Simulation summary

## amorphous Al₂O₃ covered by crystalline HfC, interfacial oxygen 7 nm⁻²
r2SCAN results
remark: a learned potential made the glass
work function Φ of the detached electrode: 4.801 eV

## amorphous ZrO₂ covered by Re₃Sc
r2SCAN results
remark: a learned potential made the glass
work function Φ of the detached electrode: 3.267 eV
ideal work of separation with unrelaxed surfaces: 4.062 J/m²

## amorphous Al₂O₃ covered by largely disordered IrSr, interfacial oxygen 7 nm⁻²
r2SCAN results
remark: a learned potential made the glass
work function Φ of the detached electrode: 2.669 eV

## amorphous Al₂O₃ covered by Zn
r2SCAN results
remark: a learned potential made the glass
work function Φ of the detached electrode: 4.152 eV
ideal work of separation with unrelaxed surfaces: 0.793 J/m²

## amorphous ZrO₂ covered by largely disordered Mg₃Ni, interfacial oxygen 2 nm⁻²
r2SCAN results
remark: a learned potential made the glass
work function Φ of the detached electrode: 3.728 eV
ideal work of separation with unrelaxed surfaces: 3.512 J/m²

## amorphous HfO₂ covered by crystalline HfN, interfacial oxygen 4.5 nm⁻²
r2SCAN results
remark: a learned potential made the glass
work function Φ of the detached electrode: 5.588 eV

## amorphous ZrO₂ covered by crystalline HfZr, interfacial oxygen 4.5 nm⁻²
r2SCAN results
remark: a learned potential made the glass
work function Φ of the detached electrode: 3.829 eV
ideal work of separation with unrelaxed surfaces: 3.767 J/m²

## amorphous HfO₂ covered by HfV
r2SCAN results
remark: a learned potential made the glass
work function Φ of the detached electrode: 3.627 eV
ideal work of separation with unrelaxed surfaces: 3.829 J/m²

## PtTl on amorphous Al2O3
r2SCAN results
remark: a learned potential made the glass
work function Φ of the detached electrode: 3.808 eV
ideal work of separation with unrelaxed surfaces: 0.307 J/m²

## amorphous ZrO₂ covered by largely disordered Cu₃La, interfacial oxygen 7 nm⁻²
r2SCAN results
remark: a learned potential made the glass
work function Φ of the detached electrode: 3.571 eV

## amorphous ZrO₂ covered by crystalline V₃NbN₄
r2SCAN results
remark: a learned potential made the glass
work function Φ of the detached electrode: 3.107 eV
ideal work of separation with unrelaxed surfaces: 1.917 J/m²

## amorphous HfO₂ covered by crystalline AlMo, interfacial oxygen 4.5 nm⁻²
r2SCAN results
remark: a learned potential made the glass
work function Φ of the detached electrode: 4.676 eV
ideal work of separation with unrelaxed surfaces: 2.929 J/m²